Calculated properties

Compound & Space group & Case & Functional & Result \\
\hline
orthorhombic Cd$_2$Mg$_2$SSe$_2$Te & #38 & - & r²SCAN & computed band gap 1.58 eV \\
tetragonal CuAu$_3$ & #139 & +2.4% biaxial strain in the (100) plane & r2SCAN+D4 & density of states within about 0.2 eV of the Fermi energy 0.255 states/eV per atom; mean carrier speed at the Fermi energy 11.98 10⁵ m/s; strain-induced change in total energy 1.404 meV atom⁻¹; average in-plane normal stress (+ tensile, − compressive) 0.642 GPa \\
orthorhombic SnHgSe & #67 & +2% biaxial strain in the (001) plane & r²SCAN & density of states within about 0.2 eV of the Fermi energy 0.110 states/eV per atom \\
monoclinic AlIn$_5$NP$_5$ & #8 & - & PET-MAD-S 1.6 (machine-learned potential) & V/N 22.9 A^3/atom \\
trigonal PbAlO$_3$ & #162 & on the lattice of AlGeO3 & HSE06 & computed band gap 2.39 eV \\
tetragonal In$_2$ZnTi$_3$ & #123 & - & HSE03 & density of states within about 0.4 eV of the Fermi energy 0.701 states/eV per atom \\
WPtNi2 & I-4m2 & - & r²SCAN & resistivity–mean free path product in the basal plane 8.932 10⁻¹⁶ Ω m²; out-of-plane (c-axis) ρλ product 29.16 10⁻¹⁶ Ω m² \\
tetragonal Al$_3$GaSb$_4$ & #121 & - & HSE06@PBE & computed lowest direct band-gap energy E$_{dir}$ 1.597 eV \\